{"formula": "gaseous AcOH⁺", "case": "doublet, cation of: acetic acid", "xc": "ωB97X-D3(BJ)", "C-H bond length (min.) [Å]": 1.090, "largest carbon–hydrogen bond length [Å]": 1.095, "internuclear separation R(C–C) [Å]": 1.490, "C-O bond length (min.) [Å]": 1.255, "largest carbon–oxygen bond length [Å]": 1.282, "bond length between O and H [Å]": 0.978}
{"formula": "SiF2* on mixed Ru/Si-terminated RuSi(110) (CsCl structure)", "xc": "RPBE//rev-vdW-DF2", "remark": "the same calculation in rev-vdW-DF2 missed its lab check", "ΔE_ads (negative for stable adsorption) [eV]": -1.84, "ΔE_form with HF, SiH4 and H2 gases as the energy reference [eV]": -2.73}
{"formula": "thermal ALD of Ir on Ir(211) from Ir(CH2CHCH2)3, then HCOOH", "case": "doses: 10 Pa for 2 s then 100 Pa for 10 s, with 5 s purges", "xc": "a mean-field microkinetic model on rev-vdW-DF2 (worse than guessing on published processes)", "remark": "this model missed its lab check; every site acts as a step edge in the model; the precursor already loosens a ligand as it lands; the model has no sink for the precursor's carbon, so any that stays limits growth; no growth of Ir, with solid C favoured; that may be false, as this functional puts deposition too far uphill; a gap in growth may be false, as a full layer can jam in the model", "net growth per cycle (GPC) of Ir at 200 °C [atoms/nm²]": 0.00}
{"formula": "the transition state of the gas-phase reaction WF6 + Si(OH)(OSiH3)3 → W(OSi(OSiH3)3)F5 + HF", "case": "singlet path; second reactant: a molecular model of a lone silanol; surface modeled: silica", "xc": "ωB97X-D3(BJ)", "unsigned imaginary frequency νi [cm-1]": 385, "net charge of the first reactant fragment from Hirshfeld population analysis [e]": 0.00}
{"formula": "gas-phase reaction Ti(nPr)Cl3 → TiCl3 + nPr", "xc": "PBE0-D3(BJ)", "BDE_298 [kJ/mol]": 201.1, "ΔS_rxn at 298 K and 1 bar [J/(mol K)]": 183}
{"formula": "porous methylated silica glass (SiCOH) containing two CH3 groups per three Si (modeled by Si27C18O45H54)", "case": "reaction Si-O + H2 → Si-H + H-O of one molecule with one Si-O bond, lowest found in a search over such bonds", "xc": "r²SCAN on r²SCAN+rVV10 geometries", "remark": "the same calculation in r2SCAN+rVV10 missed its lab check on reaction energies; the glass is a bond-switching model", "ΔrE relative to the infinitely separated molecule and glass, negative if exoergic [eV]": 0.94}
{"formula": "SiO2 on polar Al0.25Ga0.75N surfaces", "case": "O atom (bonded to 2 Si at 1.61 to 1.62 Å with an angle of 130°; 6.2 Å into the amorphous SiO2 from the interface at the N face (000-1) of Al0.25Ga0.75N) in a stack", "xc": "HSE06 ΔSCF", "remark": "atoms' shifts narrowly missed their lab check; one small model of the interface", "O 1s binding energy shift relative to the average inside the amorphous SiO2 [eV]": -0.02}
{"formula": "elementary step SiHI3* + * → SiI3* + H* on Mo3Si(110) with Si termination", "xc": "harmonic transition-state theory on RPBE//rev-vdW-DF2", "remark": "it probably has a faster way to split; only an estimate, as no saddle converged", "base-10 logarithm of the forward reaction rate constant in s⁻¹ at 200 °C": 3.4, "base-10 logarithm of the forward reaction rate constant in s⁻¹ at 300 °C": 5.1, "base-10 logarithm of the forward reaction rate constant in s⁻¹ at 400 °C": 6.3, "300 °C reverse rate constant per site at unit coverages, log10(k/s⁻¹)": 2.5, "log10 of the reaction probability per gas-surface collision at 300 °C": -6.4}
{"formula": "Al2O3 film on the As-terminated GaAs(001) substrate", "case": "Al atom (bonded to 5 O at 1.86 to 1.95 Å; 2.2 Å into the amorphous Al2O3 from the interface) in a stack", "xc": "PBEsol ΔSCF on HSE06 geometries", "remark": "atoms' shifts narrowly missed their lab check; one small model of the interface; the frozen core made Al's shifts 12% off in test molecules", "Al 2p binding energy shift relative to the average inside the amorphous Al2O3 [eV]": -0.38, "initial-state Al 2p core-level shift with respect to the average line position inside the a-Al2O3 [eV]": 0.19, "screening contribution to the Al 2p binding energy shift relative to the average in the amorphous Al2O3 interior [eV]": -0.57}
{"formula": "amorphous InGaZnO4", "case": "O atom (of a hydroxyl; neighbours Ga at 1.89 Å (which has 4 O), Ga at 1.89 Å (4 O); H at 1.005 Å; 1.0 Å from the defect) at interstitial H (charge +1; as a hydroxyl; nearest metals Ga at 2.4 Å, Zn at 2.6 Å, Ga at 2.6 Å, Ga at 3.1 Å and Zn at 3.1 Å)", "xc": "HSE06 on r²SCAN geometries", "remark": "such values missed their lab check; a learned potential made the glass", "¹⁷O quadrupole coupling C_Q (eQV_zz/h) [MHz]": 7.12, "electric-field-gradient (EFG) asymmetry η": 0.48}
{"formula": "β-Si3N4", "case": "Be-on-Si substitution (Be_Si), charge -2, no free-carrier scattering, 1e20 defects/cm³, averaged over directions", "xc": "r²SCAN + T-matrix and Boltzmann transport", "remark": "this method missed its lab check on dopants that give free carriers; the defect's scattering is probably a little low; the change in the bonds probably reaches beyond the atoms calculated; this method makes the pure crystal's conductivity far too high", "lattice thermal conductivity κL at 200 K [W/mK]": 267, "lattice thermal conductivity κL at 400 K [W/mK]": 114, "lattice thermal conductivity κL at 600 K [W/mK]": 71.6}
{"formula": "HfO2", "sg": "Pca21", "case": "Al on Hf's site next to F on O's site, in its lowest form at each charge", "xc": "DFT-r2SCAN", "remark": "its two charges lie on unlike sites or axes; not checked against measurements", "(0/2-) level relative to the valence band maximum [eV]": 4.74, "d(ET − EV)/dp, 0/-2 level [meV/GPa]": -2, "rate of change with pressure of EC − ET for the (0/-2) level [meV/GPa]": 13}
{"formula": "bare W(110)", "case": "reaction [C4H7O]* + Mo(NtBu)2(NMe2)2 → NMe2* + [C4H7O]Mo(NtBu)2(NMe2)* (Mo(NtBu)2(NMe2)2 = bis(tert-butylimido)bis(dimethylamido)molybdenum) at a full inhibitor layer of butanal (bound by butanal → C4H7O* + ½ H2; 4.0 per nm²), 1.48 nm² cell", "xc": "optB88-vdW//r²SCAN+rVV10", "remark": "not checked against measurements; a higher saddle may lie on the way; the top may be a constrained point on the way into the layer", "ETS relative to the separated reactants [eV]": 3.03, "transition-state energy relative to the adsorbed state [eV]": 4.01}
{"formula": "free-standing (112) slab of tetragonal (P42/nmc) Hf0.5Zr0.5O2 with 8 cation layers", "case": "indexed on a 3.6 × 3.6 × 5.2 Å cell, Hf and Zr in alternate planes, 2×1 cell, bare", "xc": "one-shot HSE06 on r²SCAN+rVV10 orbitals and geometries", "remark": "not checked against measurements; it may have no barrier to the lower form; only metastable; the k-mesh can miss a band edge", "ionization energy averaged over both surfaces [eV]": 7.16, "electron affinity χ (two-surface average) [eV]": 1.91, "calculated band gap (counting any surface states) [eV]": 5.26}
{"formula": "gas-phase dissociative ionization e⁻ + Ru(MeCp)H → RuH + MeCp⁺ + 2 e⁻", "xc": "ωB97M-V//ωB97X-D3(BJ)", "remark": "not checked against measurements; a ground state's spin is unsure", "Eth (thermochemical, 0 K) [eV]": 11.72}
{"formula": "near-interface Ga dangling bond with three N back-bonds at Si3N4 on both polar faces of GaN", "case": "0.6 Å into the GaN from interface 1, the Ga face, (0001), of GaN against Si3N4, total charge 0, reaction: Ga-H → bare Ga + H on a nearby anion", "xc": "HISS", "remark": "one path at one site in one model; not checked against measurements", "Ea (forward) [eV]": 1.96, "reverse activation energy [eV]": 0.42, "energy of the final state relative to the initial state [eV]": 1.54}